Simulation summary

formula  space group  system  theory  result
CsTlGeCl₅Br  Imm2, orthorhombic  -  PBEsol  formation energy -1.20 eV/atom
RbAg₂YCl₆  R-3, rhombohedral  lattice parameters set to KAg₂YCl₆ values  PBEsol  static dielectric constant 7.4
BaAlAu2Ga  I-4m2  -  r2SCAN+D3(BJ)-ATM+SOC  formation energy -0.65 eV/atom
SrCaAgSb  F-43m, cubic  -  MACE-MPA-0 (machine-learned potential)  shear modulus (Hill average) 15.61 GPa; Young's modulus (Hill average) 40.52 GPa; elastic constant C11 59.59 GPa; elastic constant C12 20.20 GPa; elastic constant C44 13.36 GPa; Poisson's ratio (Hill average) 0.297
Sr₂SCl₂  P-3m1, trigonal  -  LDA  calculated smallest direct gap 3.686 eV
KZn₂BO₃Cl₂  R32, rhombohedral  biaxial ε_∥ = +1.5%, (0001) plane  HSE06  strain normal to the (0001) plane -1.824 %
CdZn₃SnO₆  R3m, rhombohedral  -  HSE06  electron effective mass 0.22 m_e
Al₇P₅Sb₂  R3m, rhombohedral  -  HSEsol  calculated smallest direct gap 1.358 eV